First-principles data

* RuAl2 (P-3m1): DFT (PBEsol) near-Fermi-level density of states (DOS, window half-width ≈ 0.2 eV) 0.587 states/eV per atom, ⟨v$_{F}$⟩ 5.194 10⁵ m/s